DFT results

According to r²SCAN, Tl12Pd11Co (Fmmm, orthorhombic) has a V/N of 21.5 A^3/atom.

According to r²SCAN, AlZn2Ni (Amm2, orthorhombic) (no spin) has a V/N of 13.6 A^3/atom.

At the r²SCAN level, W3SiN6 (P-3m1, trigonal) shows a V/N of 10.1 A^3/atom.

According to r2SCAN+rVV10, Y2ZnAs2Se (P3m1) has a V/N of 23.8 A^3/atom.

According to r2SCAN+rVV10, In3HgLiSb4 (P-43m, cubic) has a V/N of 31.4 A^3/atom.

According to r2SCAN+rVV10, GaRuMn3Sb5 (P3m1, trigonal) has a V/N of 22.0 A^3/atom.

At the r²SCAN level, VZrTbO6 (P2_1/c, monoclinic) shows a V/N of 12.2 A^3/atom.

According to r²SCAN, KCs5AsI3 (P4/nmm, tetragonal) has a V/N of 45.4 A^3/atom.

At the r²SCAN level, Au2PtO5 (Imma, orthorhombic) (no spin) shows a V/N of 14.7 A^3/atom.

At the r²SCAN level, Ca2MoO4 (Fd-3m) shows a V/N of 14.0 A^3/atom.

At the HSEsol level, SnCdAg2Te2Se2 (Fmm2, orthorhombic) shows a V/N of 29.8 A^3/atom.

According to r²SCAN, MgGa2SnO6 (Pna21) has a V/N of 11.1 A^3/atom.

According to r²SCAN, Mo2YN5 (Pnma, orthorhombic) has a V/N of 14.1 A^3/atom.

At the r²SCAN level, ScSiO3 (Fd-3m) shows a V/N of 9.8 A^3/atom.

At the r²SCAN level, Y16O21(O2)3 (R3) (no spin) shows a V/N of 14.4 A^3/atom.

According to r²SCAN, IrMnLa2N4 (I4_1/acd, tetragonal) has a V/N of 14.4 A^3/atom.